- Co1 Si2 (Fm-3m, cubic): r2SCAN (remark: not checked against measurements) Schottky formation energy per f.u. (isolated vacancies) 5.63 eV, E_f of an antisite pair at infinite separation 2.84 eV, formation energy of an Co Frenkel pair (isolated vacancy and interstitial) 1.44 eV, formation energy of an Si Frenkel pair (isolated vacancy and interstitial) 4.78 eV
- La1 Pd1 Tl1 (P-62m, hexagonal): r2SCAN a 7.968 Å, lattice parameter c 4.033 Å [expt.: a = 7.873, c = 4.027 Å (Fe2P type)]
- non-crystalline InGaZnO4 formed by cooling at 3 kelvin per picosecond, In atom (with a share of the trapped electrons; neighbours O at 2.22, 2.28, 2.29 and 2.44 Å; nearest metal Zn at 2.57 Å; 2.66 Å from the defect) at interstitial H (charge -1; as a hydroxyl; nearest metals Ga at 2.4 Å, In at 2.4 Å, Zn at 2.4 Å, In at 2.7 Å and Ga at 3.4 Å): HSE06 on r²SCAN geometries (remark: such values missed their lab check, which had only other elements; a learned potential made the glass; metals trap two of the electrons, and in HSE06 such forms are almost never as stable as charge +1; includes a lasting rearrangement of the glass) nuclear quadrupole interaction constant C_Q(¹¹⁵In) -292 MHz, asymmetry parameter η of the electric field gradient tensor 0.20
- zinc-blende SiGe, silicon–germanium divacancy (VSi–VGe), an ordered alloy, in its lowest form at each charge: HSE06 (remark: the spin is unsure; not checked against measurements) lowest diagonal component of the elastic dipole tensor in its principal axes, for charge state -1 and a Fermi level at the valence band edge (positive if it swells the crystal) -38.3 eV, intermediate principal double-force moment of the defect (elastic dipole, positive = expansive), charge -1, Fermi level at the top of the valence band -11.4 eV, largest principal value of the elastic dipole tensor in charge state -1 with the Fermi level at the VBM (positive for lattice expansion) -5.9 eV
- a 4-atom Au cluster on α-cristobalite SiO2(101) with 4.9 single silanols per nm², lowest flat-lying form: r²SCAN+rVV10 shortest Au-Au bond length in the cluster 2.53 Å, d_min to surface H 2.20 Å, sum of the Bader charges of the cluster atoms -0.02 e, cluster net spin magnetic moment from Hirshfeld analysis 0.0 Bohr magnetons, cluster/support interaction energy with the isolated cluster kept at its adsorbed geometry (positive for attraction) 1.78 eV
- isolated Sb atom on unsupported graphene with a divacancy whose rim has 4 C sites occupied by O, where it lands: r²SCAN+rVV10 electrons lost by Sb according to Bader charge analysis 0.04 e, Sb magnetic moment (Hirshfeld) 2.85 Bohr magnetons, total spin moment of the cell 3 Bohr magnetons, shortest Sb–O interatomic distance 3.71 Å
- Zn substituting for Ni at the Σ3 (112)[1-10] symmetric tilt grain boundary in CsCl-type NiAl, 1.24 solute atoms per nm²: r2SCAN minimum Zn–Ni separation 2.41 Å, minimum Zn–Al separation 2.53 Å, additional expansion perpendicular to the boundary plane vs. the clean boundary 0.01 Å
- B4 C1 (Cm, monoclinic), hydrogen dopant on a carbon site (HC), on the 2a site with 4 B neighbours at a mean 1.56 Å: r²SCAN with HSE06 band edges (remark: this method missed its lab check) upper limit of the stable charge-state range 1 e, lowest stable defect charge state -1 e